crystal, functional, formation energy [eV per atom]
monoclinic double perovskite strontium yttrium niobate, DFT-HSE06, -3.2